Crystal, Case, Theory, Remark, Activation energy for molecular desorption from the Arrhenius equation at 250 °C [eV], Base-10 logarithm of the rate constant for desorption of the intact molecule in s⁻¹ at 150 °C, Base-10 logarithm of the rate constant for desorption of the intact molecule in s⁻¹ at 250 °C, Base-10 logarithm of the rate constant for desorption of the intact molecule in s⁻¹ at 350 °C
OH-terminated amorphous SiO₂ (4.1 OH nm⁻²), "HfCl4 adsorbed on a full inhibitor layer of 1,3-diisopropylimidazol-2-ylidene (bound by IiPr + H* → C9H17N2*; 0.7 per nm²), cell footprint 1.45 nm²", transition-state theory on HSE06-D3(BJ)//r2SCAN+rVV10, not checked against measurements; one patch of a glass that a learned potential made; the slab has a lower form; with estimated vibrations, 2.53, -12.2, -6.4, -2.5